Simulation summary

With HSE06@PBE, we obtain for the (0001) face of corundum-type In$_2$O$_3$ (R$\bar{3}$c, No. 167) (film 4.8 angstroms in thickness) an electron affinity (EA) of 3.90 eV. When In2O3 (Ia-3) is measured, the electron affinity is 4.5 eV.
With PBEsol, we obtain for Mg incorporated on the Li sublattice (Mg$_\text{Li}$) in NaLiNb$_2$O$_6$ (R3, No. 146) (1 of 4 replaced) (remark: doubtful) a M$_{tot}$ per cell of 0.187 Bohr magnetons and a highest spin moment of any atom of 0.039 Bohr magnetons.